When InAl2N3 (P3m1) is calculated with DFT-LDA, the atomic volume is 11.8 Å^3/atom.

We ran vdW-DF-cx on TaMoS4 (No. 6) and found that its density of states within about 0.2 eV of the Fermi energy is 0.453 states/eV per atom.

Measurements on Ag2O (CdI2 type, P-3m1) find a = 3.072, c = 4.941 Å (phase obtained at high temperature and pressure). Measurements on unstrained Ag2O (cubic, Pn-3m) find a density of 7.14 g/cm³ (289.65 K). We ran DFT (PBE) on anti-CdI2-type Ag2O (uniaxially strained by +1% along [11-20]) and found that its cell parameter a is 3.199 Å, its c-axis length is 4.968 Å, its ρ_calc is 8.683 g cm⁻³, its average nearest-neighbour interatomic distance is 2.340 Å, its shortest bond length from Ag to its first coordination sphere is 2.340 Å and its largest Ag–ligand distance in the first coordination shell is 2.344 Å.

We ran DFT (PBEsol) on TaNbRu2 (No. 123) (+1.6% biaxial strain parallel to (001), zero out-of-plane strain) and found that its density of states within about 0.2 eV of the Fermi energy is 0.919 states/eV per atom, its mean Fermi velocity ⟨vF⟩ is 3.660 10⁵ m/s and its average in-plane stress (tensile positive) is 8.364 GPa.